Calculated properties

When a neutral Si-on-Co antisite in CoNiSi4 in P4/mmm (under -1% of biaxial strain in the (001) plane, 24-atom cell, from the pure elements) is calculated with PBEsol, the E_form is 3.86 eV.
When a neutral Lu monovacancy (V_Lu) in Lu₂CdS₄ thiospinel (28 atoms per supercell, pure elements as reference) is calculated with PET-OMat-S (machine-learned potential), the E_form is 9.07 eV.
We ran r2SCAN+rVV10 on a neutral Hf monovacancy (V_Hf) in HfZrS₄ in P3̄m1, trigonal (+1.5% biaxial (0001) strain, 24-atom supercell, elemental reference states) (remark: doubtful: it includes the strain energy of another functional's geometry) and found that its E_form is 7.98 eV.
When neutral antisite Y on the I sublattice (Y_I) in a sheet of YCI (24 atoms per supercell, pure elements as reference) is calculated with r2SCAN (remark: doubtful: it includes the strain energy of another functional's geometry), the E_form is 4.83 eV.
We ran MACE-MPA-0+D3(BJ) (machine-learned potential) on a neutral N monovacancy (V_N) in AlN (48-site supercell, μ_N at the N-rich limit) and found that its E_form is 5.62 eV.
We ran LDA on a neutral N monovacancy (V_N) (site 5 of 8) in GeSi₂N₄ in Pm, monoclinic (28 atoms per supercell, pure elements as reference) (remark: doubtful: it includes the strain energy of another functional's geometry) and found that its E_form is 6.11 eV.
We ran PBEsol on a neutral Nb-on-Zr antisite in ZrNbN2 in P3m1 (36-atom cell, from the pure elements) and found that its E_form is 1.06 eV.
We ran LDA on a neutral B self-interstitial (Bᵢ) in B₂NP in R3m, rhombohedral (28 atoms per supercell, pure elements as reference) (remark: doubtful: it includes the strain energy of another functional's geometry) and found that its E_form is 1.87 eV.